First-principles data

Within DFT-PBEsol, ZrPtGe2 (1 0 0) in Pmn2_1, No. 31 (4.1 Å film) is found to have a vacuum work function of 4.57 eV.

TiW2 in Fmmm was studied in DFT-PBEsol, where its formation energy from the elements equals -0.03 eV per atom.

Within MACE-MPA-0 (machine-learned potential), PbSn4Se5 in I4/mmm, No. 139 is found to have a G_H of 19.76 GPa, a Hill-averaged Young's modulus of 51.92 GPa, an elastic stiffness constant C11 of 73.13 GPa, an elastic stiffness constant C12 of 50.41 GPa, an elastic stiffness constant C13 of 16.24 GPa and an elastic stiffness constant C33 of 106.8 GPa.

Within vdW-DF-cx, neutral interstitial lithium (Li(i)) in InGaAlAs3 in Imm2, No. 44 (30-atom cell, from the pure elements) (remark: doubtful: it includes the strain energy of another functional's geometry) is found to have a formation energy E_f of 0.15 eV.

As measured, undoped GaAs (phase not stated) has a band gap of 1.42 eV (crystalline material). Within DFT (r2SCAN), Te substituting for As in GaAs in Cmc21 (under +1% of biaxial strain in the (10-10) plane, 1 in 16) is found to have a calculated widest band gap in the vicinity of the Fermi level of 0.894 eV and a calculated HOMO-LUMO energy gap ΔE_HL of 0.000 eV.

Al (aluminum) in Fm-3m, No. 225 was studied in DFT (LDA), where its DOS within ~0.2 eV of E_F equals 0.388 states/eV per atom and its average band velocity magnitude at E_F equals 15.05 10⁵ m/s.

A neutral arsenic-site vacancy (V(As)) (site 4 of 5) in Al6PAs5 in P3m1, No. 156 (48-atom cell) was studied in DFT-PBE (remark: doubtful: the moment doesn't fit the electron count, so bands are partly filled on this k-mesh), where its calculated HOMO-LUMO energy gap ΔE_HL equals 0.000 eV.

As measured, SnS2 (P-3m1) has an ionisation energy of 6.44 eV (single crystal, 300 K, slight surface contamination, possible band bending, XPS). A freestanding sheet of 4H-tin(IV) sulfide (4 layers) was studied in PBE+D3 (remark: doubtful), where its ionization energy equals 6.59 eV.

cesium hexaiodostannate double perovskite was studied in DFT-PBE (remark: doubtful: the gap is so narrow that the bands may be crossed or inverted), where its calculated electronic band gap equals 0.13 eV.

Li3Mg2 (1 0 0) in C2/m, No. 12 (14.4 Å film) was studied in PBE+D3(BJ) (remark: doubtful), where its DOS within ~0.2 eV of E_F equals 0.475 states/eV per atom.

A neutral N vacancy in WN in P3m1 (36-atom cell, N-rich) was studied in r2SCAN+D3(BJ), where its formation energy E_f equals 1.71 eV.

Within AM05, the (110) surface of HfTiSi4 in F222 (4.2 Å film) is found to have a vacuum work function of 3.33 eV.

InGaS2 in R3m was studied in revPBE+D3(BJ), where its CBM effective mass equals 0.17 mₑ.

The (0001) surface of α-Ga2O3 in R-3c (9.0 Å film) was studied in revPBE (remark: doubtful: it includes the strain energy of another functional's geometry), where its surface energy σ equals 1.16 J/m2.

Within DFT (r2SCAN), the (11-20) surface of LiGaTe2 in R3m (11.0 Å film) is found to have an ionization energy of 5.46 eV.

A tin atom occupying a gallium lattice site (Sn(Ga)) (site 3 of 3) in Ga3AlO6 in Cm, No. 8 (1 in 9) was studied in PET-OMat-S (machine-learned potential), where its substitutional energy equals 2.55 eV.